Simulation summary

AlAsO$_4$ (space group #1) by SCAN (remark: doubtful: it includes the strain energy of another functional's geometry) -> energy relative to the C2221 order 169.4 meV/atom
LaRuIrAsP (space group Imm2) by PET-MAD-S 1.6 (machine-learned potential) -> energy relative to the C2221 order -7.719 meV/atom
Ga2AlN3 (space group C222) by DFT (r2SCAN) -> energy relative to the C2221 order 0.911 meV/atom